Within DD-PBE0 on HSE06 geometries, a substitutional technetium impurity at the hafnium site in monoclinic HfO2 in P2_1/c, no. 14 (charge +2, spin 1/2, about C1 symmetry, nucleus: Hf with 7 O at 2.04 to 2.25 Å, 3.42 Å from the atom with the most spin) is found to have a Voronoi spin population of the atom of 0.005 electrons.

Be on Si's site next to vanadium (V, which isn't a vacancy) on Si's site in 4H-SiC in P63mc (4H polytype, charge -2, spin 1/2, on the hexagonal site of Si and the quasi-cubic site of Si, about Cs symmetry, nucleus: V with 4 C at 1.85 to 2.09 Å, part of the defect and with the most spin) was studied in HSE06, where its Voronoi spin population of the atom equals 1.049 electrons, its local s-channel spin population (PAW-sphere projection) equals 0.009 electrons, its net p-electron spin within the atom's projector augmented-wave sphere equals 0.001 electrons and its d contribution to the site's PAW-sphere spin magnetisation equals 1.015 electrons.

The (Be_Al–Ti_Al) defect complex in wurtzite AlN (charge -1, spin 1/2, about Cs symmetry, nucleus: Al with 4 N at 1.88 to 1.90 Å, 2.94 Å from the atom with the most spin, mean of 2 alike) was studied in DD-PBE0 on HSE06 geometries, where its Voronoi spin population of the atom equals 0.005 electrons.

Within PBEsol on HSE06 geometries, Au on Si's site next to Ge on Si's site in diamond cubic Si in Fd-3m (charge +1, spin 1, about Cs symmetry, nucleus: Au with 3 Si at 2.43 Å and 1 Ge at 2.57 Å, part of the defect and with the most spin) (remark: the ground state is unsure) is found to have a Voronoi spin population of the atom of 0.287 electrons.

La on Zr's site next to Ti on Hf's site in HfZrO4 in Pc (polar orthorhombic phase, Hf and Zr in alternate (001) planes, charge 0, spin 1/2, about C1 symmetry, nucleus: La with 8 O at 2.31 to 2.82 Å, part of the defect, 4.44 Å from the atom with the most spin) was studied in HSE06 (remark: a lower, rearranged state exists), where its Voronoi spin population of the atom equals 0.017 electrons, its local s-channel spin population (PAW-sphere projection) equals 0.002 electrons, its net p-electron spin within the atom's projector augmented-wave sphere equals 0.010 electrons, its d contribution to the site's PAW-sphere spin magnetisation equals 0.004 electrons and its Nf↑ − Nf↓ in the atom's PAW sphere equals 0.002 electrons.